1. one Ru atom on substrate-free monolayer 1H-WSe2 with an isolated O_Se point defect in the top Se sublayer: HSE06+rVV10 on r2SCAN+rVV10 geometries (remark: not checked against measurements; a trap on the path costs more to leave; assumes that the spin changes freely) activation energy for passing through the sheet from above, starting from the landing site 1.40 eV, penetration barrier from below, relative to the landing site 1.51 eV
2. one In atom on free-standing monolayer h-BN with a 21.8° tilt boundary of pentagons and heptagons, with N-N bonds: RPBE on r2SCAN+rVV10 geometries (remark: not checked against measurements; from below, a trap on the path costs more to leave) activation energy for passing through the sheet from above, starting from the landing site 4.46 eV, penetration barrier from below, relative to the landing site 4.10 eV